Calculated properties

thermal atomic layer deposition of Ti₅Si₃ from Ti(N(CH₃)₂)4, SiH₄ and H₂ (pulsed in that order) on Ti₅Si₃(0001) terminated by both Si and Ti (doses: 10 Pa for 2 s then 100 Pa for 10 s then 100 Pa for 10 s, with 5 s purges) was studied in a mean-field microkinetic model on optB88-vdW//rev-vdW-DF2 (worse than guessing on published processes) (remark: this model missed its lab check; the model has no sink for the precursor's carbon, so any that stays limits growth; no growth of Ti5Si3; that may be false, as this functional puts deposition too far uphill; not yet steady), where its net GPC (Si, 200 °C) equals 0.072 atoms/nm² and its net GPC (Ti, 200 °C) equals 0.00 atoms/nm².